First-principles data

| crystal | symmetry | case | theory | remark | result |
|---|---|---|---|---|---|
| gas-phase dissociative ionization e⁻ + AsH2(OSiMe3) → AsH(OSiMe3) + H⁺ + 2 e⁻ | - | - | CCSD(T)//ωB97X-D3(BJ) | not checked against measurements | thermodynamic energy threshold E_thr at 0 K 16.53 eV |
| zinc-blende indium(III) phosphide | - | V_In defect, charge -1, spin 1, about C2v symmetry, nucleus: P with 3 In at 2.56 Å, with the most spin, mean of 2 alike | r²SCAN on HSE06 geometries | a lower, rearranged state exists; the ground state is unsure | net spin within the atom's Voronoi cell 0.699 electrons |
| InGaZnO4 (amorphous, low density, 5.53 g/cm³) | - | O atom (bonded to 1 In, 1 Ga and 2 Zn; 2.90 Å from the defect) at an O vacancy holding one H (charge -1; as H on metal; the missing O was bonded to 1 Ga and 3 Zn; nearest metals Zn at 2.0 Å, Ga at 2.2 Å, Zn at 2.5 Å, Zn at 2.5 Å and Zn at 2.7 Å) | r²SCAN | not checked against measurements; a learned potential made the glass; it may ionize in a larger cell; metals trap two of the electrons, and in HSE06 such forms are almost never as stable as charge +1; without the cell's charged background, about 0.2 eV higher per unit of positive charge; with the core hole its sign may differ | O 1s binding energy shift without final-state effects, relative to the O average in the defect-free film 0.37 eV; initial-state chemical shift of the O 1s XPS binding energy from the same atom's defect-free value -0.39 eV |
| the aqueous oxidation of the Si-Ge bond of SiF3-GeH3 (a cluster model of SiGe) by HO2⁻ | - | 3 further explicit waters, etchant at 1 mol/L, multistep oxidation | r²SCAN-D4/SMD//B3LYP-D4 | this method missed its lab check; the change with temperature is unreliable; ωB97M-V's barriers for Ge and SiGe are far above those from measured etch rates | lg(k/s⁻¹) per bond from Eyring theory at 80 °C and c(etchant) = 1 mol/L 8.9 |
| gas-phase dissociative ionization e⁻ + ZnMe(OiPr) → ZnMe⁺ + OiPr + 2 e⁻ | - | - | CCSD(T)//ωB97X-D3(BJ) | not checked against measurements | thermodynamic energy threshold E_thr at 0 K 11.30 eV |
| elementary step CH3CH2OH* → CH2CH2OH* + H* on Cl-covered Rh(111) with 6.0 preadsorbed Cl atoms per nm² | - | 1.01 nm² cell | rev-vdW-DF2 | this method missed its lab check on clean surfaces' barriers | intrinsic activation energy of the surface step, from the adsorbed reactant 0.84 eV; reverse activation energy relative to the separately adsorbed products 0.50 eV; change in transition-state energy from the clean surface, with both energies relative to the gas 0.12 eV |
| gas-phase dissociative electron attachment e⁻ + GeH2(NMe2) → GeH(NMe2)⁻ + H | - | - | r²SCAN-D4//ωB97X-D3(BJ) | not checked against measurements | thermodynamic energy threshold E_thr at 0 K 1.42 eV |
| non-crystalline Si3N4 with 4.3 surface NH2 and 4.3 surface NH per square nanometer | - | reaction N-H* + MoCl5 → N-MoCl4* + HCl at a full inhibitor layer of acetylacetone (enol) (bound by Hacac + NH2* → C5H7O2* + NH3; 3.4 per nm²), less one molecule per cell,, 1.16 nm² cell | r²SCAN+rVV10 | not checked against measurements; from a constrained structure, not a true saddle; its edge-sharing tetrahedra may be unusually reactive; one patch of a glass that a learned potential made; the slab has a lower form; the true top may be higher | apparent activation energy relative to the separated reactants 0.11 eV; energy barrier with respect to the adsorbed state 1.62 eV; transition-state destabilization by the inhibitor (positive if raised), inhibited minus uninhibited surface at their respective best sites 1.10 eV |
| Si(100)-(2×1), with one OH and one H on each dimer, and every OH on the same side of the row | - | band of the O-H stretch of OH bonded to Si (one mode per cell) at the reacting site before the step O-H* + SiMe3(NMe2) → O-SiMe3* + HNMe2, 1.2 nm² cell | rev-vdW-DF2 | not checked against measurements | infrared intensity per cell for polarization perpendicular to the surface 17 km/mol |
| baddeleyite (zirconium dioxide) | - | Fe_Zr defect, in its lowest form at each charge | HSE | the spin is unsure; not checked against measurements | charge-state transition level (0/−) referenced to the VBM 0.80 eV; pressure derivative of the (0/-1) level position above the valence-band maximum 4 meV/GPa; d[E_C − ε(0/-1)]/dP -7 meV/GPa |
| gas-phase reaction Mo(NtBu)2H(NMe2) → Mo(NtBu)2 + HNMe2 | - | - | transition-state theory on ωB97M(2)//PBE0-D3(BJ) | not checked against measurements; the saddle lies below the separated products; a ground state's spin is unsure; the products need a change of spin | log10(k∞/s⁻¹) at 200 °C -11.8; log10(k∞/s⁻¹) at 300 °C -6.4; log10(k∞/s⁻¹) at 400 °C -2.6 |
| rutile TiO2 with 2 Al for Ti and 1 O vacancy in 16 formula units | - | lowest arrangement found, (110) film strained 50% of the way to the lattice of RuO2, space group Cm, the ideal rutile cell's axes a ≤ b, single domain at 0 K and fixed strain | DFT-LDA | the same calculation in r2SCAN+rVV10 missed its lab check; the rutile cell can't hold a distortion that may lower it; for one orientation of the dopants; the cell is polar, so this may be a frozen ferroelectric's response; undoped rutile TiO2 comes out much too soft | mean static dielectric constant ε_0 102; out-of-plane static dielectric constant 88.1; static dielectric constant ε_0 in the a direction 76.6; ε_b(0) 76.6; c-axis static κ 152 |
| otherwise clean Ge(001)-2×1 under +1.5% in-plane strain | - | reaction H* + H* → H2(g) (recombinative desorption) at the two atoms of one dimer (Ge-H and Ge-H), 2.64 nm² cell | HSE06-D3(BJ)//r²SCAN+rVV10 | r2SCAN+rVV10 missed its lab check on barriers | activation barrier 2.01 eV; activation energy of the reverse reaction starting from the adsorbed products 0.89 eV |
| the gas-phase dissociative ionization e⁻ + SiH4 → SiH3 + H⁺ + 2 e⁻ | - | - | PBE0-D3(BJ)//ωB97X-D3(BJ) | not checked against measurements | thermodynamic energy threshold E_thr at 0 K 17.34 eV |
| gas-phase reaction GaH2(OiPr) → GaH3 + Me2CO | - | - | r²SCAN-D4//PBE0-D3(BJ) | not checked against measurements; the saddle lies below the separated products | one-step enthalpy of the transition state relative to the reactants at 298 K 93.6 kJ mol⁻¹ |
| breaking of the Si-C bond by H2O attack on Si(OSiH3)3-CH3 (a molecular model of low-k organosilicate) in aqueous media | - | 3 further explicit waters, in pure water, associative path | DLPNO-CCSD(T)/CBS//B3LYP-D4 plus ωB97M-V/SMD solvation | this method missed its lab check | G(reactant complex) − G(separated reactants) at 25 °C 29.9 kJ mol⁻¹; free energy of activation from the separated reactants to the first transition state at 25 °C (Si–O bond formation with 2 hydrogen transfers) 132.0 kJ mol⁻¹; G(TS2) − ΣG(isolated reactants) for Si–C bond breaking with H transfer at 25 °C 220.9 kJ mol⁻¹; Gibbs energy ΔG of the post-reactive complex relative to the reactants at infinite separation (25 °C) -64.7 kJ mol⁻¹ |
| gaseous HfO | - | name: hafnium monoxide | r²SCAN-D4//ωB97X-D3(BJ) | not checked against measurements | ionisation energy (vertical) 7.63 eV |
| a free-standing (001) film of 6 cation layers cut from polar orthorhombic (Pca21) Hf0.5Zr0.5O2 | - | polar axis c, Hf and Zr in alternate planes, 1×2 cell, with 2 × (OH⁻ added on the positive face and H⁺ added on the negative face), doped with 2 Y for Hf and 1 O vacancy per 53 Å² cell, dopants in the outermost cation layer at the polarization's negative face | LDA on r²SCAN+rVV10 geometries | the same calculation in r2SCAN+rVV10 missed its lab check; the doped film is only metastable with the dopants in the middle; includes a lasting rearrangement of the host with the dopants in the middle | ΔE_seg of Y from the middle of the slab (favorable if < 0) -0.398 eV per Y |
| magnesia | Fm-3m, cubic | Pb_Mg defect, neutral, 1e20 defects/cm³ | HSE06 (partly with r²SCAN force constants) + T-matrix and Boltzmann transport | the same calculation in r2SCAN missed its lab check | lattice thermal conductivity κ_L at 300 K for a boundary mean free path of 20 nm 15.5 W m-1 K-1; lattice thermal conductivity κ_L at 300 K for a boundary mean free path of 100 nm 22.6 W m-1 K-1; lattice thermal conductivity κ_L at 300 K for a boundary mean free path of 1000 nm 28.0 W m-1 K-1 |
| ScF3(100) (5-fold-coordinated site) | - | reaction Sc(py)* + pyridine(g) → Sc(py)2* (py = pyridine) at a top Sc atom (originally bonded to 5 F), 1.62 nm² cell | HSE06-D3(BJ)//r²SCAN+rVV10 | not checked against measurements; a state may be metastable | energy of reaction for ligand uptake -0.21 eV |
| monoclinic hafnia | P21/c, monoclinic | V_Hf defect, charge -3, spin 1/2, about C1 symmetry, nucleus: Hf with 7 O at 2.03 to 2.28 Å, 2.05 Å from the atom with the most spin | DD-PBE0 on HSE06 geometries | this charge is never the stable one; the isotropic part lacks core polarization | isotropic component of the ¹⁷⁷Hf hyperfine tensor -20.3 MHz; ¹⁷⁷Hf anisotropic hyperfine parameter b (A∥ = a + 2b) 1.37 MHz |
| gas-phase dissociative electron attachment e⁻ + SiF2(SMe) → SiF2⁻ + SMe | - | - | CCSD(T)//ωB97X-D3(BJ) | not checked against measurements | thermodynamic energy threshold E_thr at 0 K 1.35 eV |
| amorphous InGaZnO_x (In/Ga/Zn molar ratio 3/1/1) | - | In atom (bonded to 5 O; 2.50 Å from the defect) at an O vacancy holding one H (charge -1; as H on metal; the missing O was bonded to 3 In and 1 Ga; nearest metals Ga at 1.4 Å, In at 2.0 Å, In at 2.5 Å, In at 3.6 Å and Ga at 3.9 Å) | HSE06 on r²SCAN geometries | such values missed their lab check, which had only other elements; a learned potential made the glass; metals trap two of the electrons, and in HSE06 such forms are almost never as stable as charge +1 | ¹¹⁵In NMR quadrupolar coupling parameter C_Q -225 MHz |
| double-layer WSSe with AbA BcB stacking order and Se-terminated outer surfaces (planes Se, W, S, S, W, Se) | - | sites lettered from the bottom, anions in capitals, doped by two symmetric gates, carriers at 300 K, atoms held fixed, steps are vacuum above minus below, each extrapolated to the plane midway between the outermost atoms | rev-vdW-DF2 | the same calculation in r2SCAN+rVV10 missed its lab check | electrostatic potential step at p = 3×10¹³ cm⁻² -58.9 mV; electrostatic potential step at p = 1×10¹³ cm⁻² -67.9 mV; electrostatic potential step at p = 0.3×10¹³ cm⁻² -71.4 mV; electrostatic potential step Δφ in the undoped limit -73.0 mV; electrostatic potential step at n_e = 0.3×10¹³ cm⁻² -65.2 mV; electrostatic potential step at n_e = 1×10¹³ cm⁻² -50.6 mV |